{"compound": "Ba2Sn2Ge", "space_group": "C2/m", "method": "r2SCAN meta-GGA", "per-atom electron population of the occupied Ge(4s) states": 1.6, "normalized first moment of the occupied Ge 4s projected density of states about E_F [eV]": -8.47, "per-atom electron population of the occupied Ge(4p) states": 3.1, "normalized first moment of the occupied Ge 4p projected density of states about E_F [eV]": -3.06}
{"compound": "Ca6Ag5Au", "space_group": "Cmmm", "method": "r2SCAN meta-GGA", "average atomic basin volume of calcium from Bader analysis [Å^3]": 14.9, "average atomic basin volume of silver from Bader analysis [Å^3]": 34.1, "average atomic basin volume of gold from Bader analysis [Å^3]": 37.0}
{"compound": "La2Pt4Ge3As", "space_group": "P-4m2", "method": "r2SCAN meta-GGA", "width of the hyperbolic region [eV]": 0.00, "average interband ε₂ between 800 and 2500 nm": 29}
{"compound": "YZn17Al", "space_group": "R3m", "method": "r2SCAN meta-GGA", "average interband ε₂ between 800 and 2500 nm": 78}
{"compound": "Hf3NiRh2Ga3", "space_group": "P-62m", "method": "r2SCAN meta-GGA", "remark": "metallic, and in good metals electrons carry most of the heat", "K/μ": 2.34, "longitudinal elastic wave velocity (v_l) [km s⁻¹]": 4.78, "transverse sound velocity [km s⁻¹]": 2.49, "average elastic wave velocity v_m [km s⁻¹]": 2.79, "θ_D [K]": 329, "amorphous limit of the lattice thermal conductivity [W/mK]": 0.85}
{"compound": "KLiInF5", "space_group": "C2/c", "method": "r2SCAN meta-GGA", "Li quadrupolar coupling magnitude [MHz]": 0.031, "Li NQR frequency ν_NQR (highest line) [MHz]": 0.016, "electric field gradient V_zz at In [×10²¹ V/m²]": 5.69, "EFG asymmetry (In)": 0.37, "In quadrupolar coupling magnitude [MHz]": 106, "In NQR frequency ν_NQR (highest line) [MHz]": 17.5}
{"compound": "Te", "space_group": "C2/m", "method": "r2SCAN+rVV10", "ε′(633 nm)": -36, "imaginary dielectric function ε_2(633 nm)": 9.9}
{"compound": "aleksite (PbBi2Te2S2)", "method": "r2SCAN+rVV10", "formation energy from the elements [eV atom⁻¹]": -0.43}